CaBiO$_2$I (100) surface [I4mm], film thickness 4.0 Å; TASK; electron affinity: 2.0 eV
Cd4ZnS4Te [R3m], (11-20) surface, 6.2 Å film; DFT-HSE06; electron affinity: 3.7 eV
InSbSe [Pm], sheet, 1 layer; HISS (remark: doubtful); electron affinity: 3.6 eV
MgBi2Te4 [R-3m], sheet, 2 layers; rev-vdW-DF2; electron affinity: 4.3 eV
Ca$_4$N$_2$ClI (11$\bar{2}$0) surface [R$\bar{3}$m], film thickness 3.7 Å; DFT-HSE06; electron affinity: 1.6 eV
pyrite-type platinic oxide (001) surface, film thickness 7.4 Å; DFT-HSE06; electron affinity: 6.5 eV
SrCaMgP$_2$, thin (110)-oriented layer, slab thickness of about 8 Å, indexed in the ordered cell, Ca atoms nearest the surface replaced with Hg; DFT-HSE06; electron affinity: 2.7 eV
RhNbO$_4$ (010) surface [P2/c], film thickness 17.1 Å; DFT-HSE06; electron affinity: 5.4 eV
SrHgPb [P63mc], (11-20) surface, 10.0 Å film; DFT-r2SCAN; electron affinity: 3.3 eV
rhodium bromide, nanosheet; DFT-r2SCAN; electron affinity: 4.6 eV
SiGe [Pnnm], (010) surface, 11.8 Å film, hydrogen-capped; rMS-RPBEl; electron affinity: 3.2 eV
BaMgS$_2$ (001) surface [Pnma], film thickness 20.7 Å; rev-vdW-DF2; electron affinity: 3.7 eV
CdAlSbSe (11$\bar{2}$0) surface [R3m], film thickness 15.2 Å; r2SCAN+D4; electron affinity: 3.9 eV
Na$_3$NbSe$_4$ (001) surface [I$\bar{4}$3m], film thickness 14.7 Å; DFT-HSE06; electron affinity: 4.1 eV
SnSSe, neutral S$_{\mathrm{Se}}$ in a sheet, 24-atom supercell; HISS; electron affinity: 5.1 eV
YCuS$_2$ (11$\bar{2}$0) surface [P3m1], film thickness 7.7 Å; vdW-DF-cx; electron affinity: 2.8 eV
Ca$_4$N$_2$BrI (11$\bar{2}$0) surface [R$\bar{3}$m], film thickness 9.3 Å; rev-vdW-DF2; electron affinity: 2.7 eV
SrMgGe (001) surface [Pnma], film thickness 8.5 Å; DFT-HSE06; electron affinity: 2.2 eV
bismuth oxyselenide (100) surface [C2/c], film thickness 12.4 Å; DFT-r2SCAN; electron affinity: 2.8 eV
trigermanium tetranitride, thin (0001)-oriented layer, ≈8 Å thick, N → As substitution at the outermost N sites; DFT (LDA); electron affinity: 4.9 eV
Ga$_2$Al$_2$PSb$_3$ (010) surface [Cm], film thickness 10.5 Å; TASK; electron affinity: 3.8 eV
Pb$_4$Cd$_2$S$_3$Se$_3$ (010) surface [C2/m], film thickness 18.5 Å; DFT-PBEsol; electron affinity: 4.0 eV
GeSSe [Pmm2], sheet, 1 layer; DFT (LDA) (remark: doubtful); electron affinity: 4.2 eV
BaIn$_2$Te$_4$ (100) surface [I422], film thickness 16.9 Å; HISS; electron affinity: 4.0 eV